Crystal & Symmetry & Theory & DMC correction to the cohesive energy [eV/atom] \\
\hline
monoclinic MgB₂O₄ (magnesium metaborate) & C2/c, monoclinic & diffusion Monte Carlo on cohesion (with LDA's fixed nodes, against r2SCAN) & -0.05 \\
Be2C & Fm-3m & diffusion Monte Carlo on cohesion (with LDA's fixed nodes, against r2SCAN+rVV10) & -0.41 \\
suolunite (Ca₂Si₂O₅(OH)₂·H₂O) & - & diffusion Monte Carlo on cohesion (with LDA's fixed nodes, against r2SCAN) & -0.03 \\
orthorhombic Li₄SbN₃ & Ibca, orthorhombic & diffusion Monte Carlo on cohesion (with LDA's fixed nodes, against r2SCAN) & 0.09 \\
orthorhombic LiAl(CN₂)₂ & Pbcn, orthorhombic & diffusion Monte Carlo on cohesion (with LDA's fixed nodes, against r2SCAN) & 0.03 \\
orthorhombic barium disilicide & - & diffusion Monte Carlo on cohesion (with LDA's fixed nodes, against r2SCAN+rVV10) & -0.31 \\
zinc-blende aluminum phosphide & - & diffusion Monte Carlo on cohesion (with LDA's fixed nodes, against r2SCAN) & -0.03 \\
r-boron monosulfide & R-3m, rhombohedral & diffusion Monte Carlo on cohesion (with LDA's fixed nodes, against r2SCAN+rVV10) & -0.22 \\
wurtzite aluminum arsenide & P6₃mc, hexagonal & diffusion Monte Carlo on cohesion (with LDA's fixed nodes, against r2SCAN) & 0.00 \\
rhombohedral YScO₃ (yttrium scandate) & R3c, rhombohedral & diffusion Monte Carlo on cohesion (with LDA's fixed nodes, against r2SCAN) & -0.06 \\
monoclinic MgAl₂Se₄ & Pm, monoclinic & diffusion Monte Carlo on cohesion (with LDA's fixed nodes, against r2SCAN+rVV10) & -0.16 \\
3C-SiC & F-43m & diffusion Monte Carlo on cohesion (with LDA's fixed nodes, against r2SCAN) & 0.05 \\
cubic Be₃As₂ (beryllium arsenide) & Ia-3, cubic & diffusion Monte Carlo on cohesion (with LDA's fixed nodes, against r2SCAN) & -0.29 \\
rhombohedral MgCN₂ (magnesium cyanamide) & R-3m, rhombohedral & diffusion Monte Carlo on cohesion (with LDA's fixed nodes, against r2SCAN) & -0.09 \\
Cs2C2 & P-62m & diffusion Monte Carlo on cohesion (with LDA's fixed nodes, against r2SCAN) & 0.06 \\
B3 beryllium telluride & - & diffusion Monte Carlo on cohesion (with LDA's fixed nodes, against r2SCAN+rVV10) & -0.27 \\
rhombohedral Mg₃Be₄As₄Se & R-3m, rhombohedral & diffusion Monte Carlo on cohesion (with LDA's fixed nodes, against r2SCAN+rVV10) & -0.31 \\
orthorhombic CsKSe & Pnma, orthorhombic & diffusion Monte Carlo on cohesion (with LDA's fixed nodes, against r2SCAN) & 0.10 \\
Sc4C3 & I-43d & diffusion Monte Carlo on cohesion (with LDA's fixed nodes, against r2SCAN) & -0.24 \\
trigonal Cs₂₆B₂P₆Te₇ & P-3, trigonal & diffusion Monte Carlo on cohesion (with LDA's fixed nodes, against r2SCAN) & 0.00 \\
monoclinic PO₂F (phosphenic fluoride) & P2₁, monoclinic & diffusion Monte Carlo on cohesion (with LDA's fixed nodes, against r2SCAN+rVV10) & -0.05 \\
rhombohedral CsCN (cesium cyanide) & R3m, rhombohedral & diffusion Monte Carlo on cohesion (with LDA's fixed nodes, against r2SCAN) & 0.04 \\
orthorhombic Ca₃AsP & Pnma, orthorhombic & diffusion Monte Carlo on cohesion (with LDA's fixed nodes, against r2SCAN) & -0.24 \\
Mg3B2I12 & P-3 & diffusion Monte Carlo on cohesion (with LDA's fixed nodes, against r2SCAN) & 0.08 \\
NaSbN2 & I-42d & diffusion Monte Carlo on cohesion (with LDA's fixed nodes, against r2SCAN) & 0.14 \\
hexagonal SrSi₂ (strontium disilicide) & P6₃mc, hexagonal & diffusion Monte Carlo on cohesion (with LDA's fixed nodes, against r2SCAN+rVV10) & -0.28 \\
Ba6SrI14 & R-3 & diffusion Monte Carlo on cohesion (with LDA's fixed nodes, against r2SCAN) & 0.09 \\
tetragonal CaBe₄CN₂ & P4/mmm, tetragonal & diffusion Monte Carlo on cohesion (with LDA's fixed nodes, against r2SCAN) & -0.24 \\
wurtzite-derived Mg₂SbN₃ & - & diffusion Monte Carlo on cohesion (with LDA's fixed nodes, against r2SCAN+rVV10) & -0.09 \\
AlB3C3 & Pnma & diffusion Monte Carlo on cohesion (with LDA's fixed nodes, against r2SCAN) & -0.08 \\
rhombohedral BaSiF₆ (barium hexafluorosilicate) & R-3m, rhombohedral & diffusion Monte Carlo on cohesion (with LDA's fixed nodes, against r2SCAN) & 0.03 \\
tetragonal LiScO₂ (lithium scandate) & I4₁/amd, tetragonal & diffusion Monte Carlo on cohesion (with LDA's fixed nodes, against r2SCAN) & 0.00 \\